DFT results

| compound | symmetry | method | result |
|---|---|---|---|
| AgMgY2 | No. 99 | PET-OMat-S (machine-learned potential) | shear modulus (Hill average) 20.80 GPa; Young's modulus (Hill average) 54.08 GPa; elastic constant C11 68.65 GPa; elastic constant C12 33.00 GPa; elastic constant C13 38.17 GPa; elastic constant C33 51.85 GPa |
| Na2CdSnTe4 | I-4 | MACE-MPA-0 (machine-learned potential) | shear modulus (Hill average) 5.14 GPa; Young's modulus (Hill average) 14.00 GPa; elastic constant C11 29.66 GPa; elastic constant C12 14.44 GPa; elastic constant C13 16.13 GPa; elastic constant C33 15.47 GPa |
| Ge2Si3Sn | No. 156 | PET-OMat-S (machine-learned potential) | shear modulus (Hill average) 40.46 GPa; Young's modulus (Hill average) 100.2 GPa; elastic constant C11 119.6 GPa; elastic constant C12 34.86 GPa; elastic constant C13 31.58 GPa; elastic constant C33 138.0 GPa |
| RuAu3 | Pm-3m | PET-OMat-S (machine-learned potential) | shear modulus (Hill average) 23.63 GPa; Young's modulus (Hill average) 67.18 GPa; elastic constant C11 156.0 GPa; elastic constant C12 135.6 GPa; elastic constant C44 41.09 GPa; Poisson's ratio (Hill average) 0.421 |